DFT results

At the SevenNet-0 (machine-learned potential) level, Au1 Ga1 Sc1 [No. 189] (remark: without LO-TO splitting) shows a highest zone-center phonon frequency of 188 cm-1.
At the MACE-MPA-0 (machine-learned potential) level, Al5 Lu1 Ni2 [No. 71] (remark: without LO-TO splitting) shows a highest zone-center phonon frequency of 423 cm-1.
At the HSE06 hybrid DFT level, Al4 Ni1 Rh3 [No. 123] (remark: without LO-TO splitting) shows a highest zone-center phonon frequency of 426 cm-1.
According to PET-OMAD-S (machine-learned potential), C2 N2 Ti3 V1 [No. 166] (remark: without LO-TO splitting) has a highest zone-center phonon frequency of 710 cm-1.
According to DFT-LDA, Ni1 Ta1 [No. 221] (remark: without LO-TO splitting) has a highest zone-center phonon frequency of 137 cm-1.
At the r2SCAN meta-GGA level, FeCo6Ge [P-6m2] (remark: without LO-TO splitting) shows a highest zone-center phonon frequency of 288 cm-1.
At the HISS level, Al5 Co4 Ta1 [No. 123] (remark: without LO-TO splitting) shows a highest zone-center phonon frequency of 465 cm-1.
According to r2SCAN meta-GGA, Cu5 Ge1 [No. 155] (remark: without LO-TO splitting) has a highest zone-center phonon frequency of 245 cm-1.
According to r2SCAN meta-GGA, CoRu2Sb [Fm-3m] (remark: without LO-TO splitting) has a highest zone-center phonon frequency of 218 cm-1.
At the MACE-MPA-0 (machine-learned potential) level, Ag1 In1 Mg1 Ni1 [No. 111] (remark: without LO-TO splitting) shows a highest zone-center phonon frequency of 253 cm-1.
According to EAM (force field), Mo1 Pt4 W1 [No. 12] (remark: without LO-TO splitting) has a highest zone-center phonon frequency of 193 cm-1.
At the DFT (PBEsol) level, Co1 Mg2 Sc2 [No. 139] (remark: without LO-TO splitting) shows a highest zone-center phonon frequency of 272 cm-1.
At the PET-OMAD-S (machine-learned potential) level, Li8 Si1 [No. 139] (remark: without LO-TO splitting) shows a highest zone-center phonon frequency of 394 cm-1.
At the HSE06 hybrid DFT level, Ag2 Br4 Cs1 Tl1 [No. 23] (remark: doubtful: this method may have relaxed the cell to another structure than the given one; without LO-TO splitting) shows a highest zone-center phonon frequency of 226 cm-1.
According to AM05, AuSO4 [I-4] (remark: without LO-TO splitting) has a highest zone-center phonon frequency of 972 cm-1.
At the DFT (PBEsol) level, Ag1 Hf2 Pd3 [No. 99] (remark: without LO-TO splitting) shows a highest zone-center phonon frequency of 189 cm-1.
At the PET-MAD-S 1.6+D3(BJ) (machine-learned potential) level, CH4 [No. 217] (remark: without LO-TO splitting) shows a highest zone-center phonon frequency of 3136 cm-1.
At the GFN1-xTB (tight binding) level, Bi1 Ga4 P3 [No. 121] (remark: without LO-TO splitting) shows a highest zone-center phonon frequency of 283 cm-1.
At the SevenNet-0 (machine-learned potential) level, Au3 O1 P1 Se3 [No. 8] (remark: without LO-TO splitting) shows a highest zone-center phonon frequency of 1118 cm-1.
According to MACE-MPA-0 (machine-learned potential), Ag1 Pd2 Sn1 [No. 123] (remark: without LO-TO splitting) has a highest zone-center phonon frequency of 160 cm-1.
At the PET-MAD-S 1.6 (machine-learned potential) level, Al5 B1 N5 P1 [No. 8] (remark: without LO-TO splitting) shows a highest zone-center phonon frequency of 917 cm-1.
At the PET-OMat-S (machine-learned potential) level, Lu3RhO [R-3c] (remark: without LO-TO splitting) shows a highest zone-center phonon frequency of 348 cm-1.
According to SevenNet-l3i5 (machine-learned potential), Cd7 Pd3 [No. 229] (remark: without LO-TO splitting) has a highest zone-center phonon frequency of 188 cm-1.
According to DFT (PBEsol), Fe4 Mn1 Pd4 Pt3 [No. 47] (remark: not the ground state; doubtful: it relaxed to a cell whose proportions differ from the given one's by over 8%; without LO-TO splitting) has a highest zone-center phonon frequency of 256 cm-1.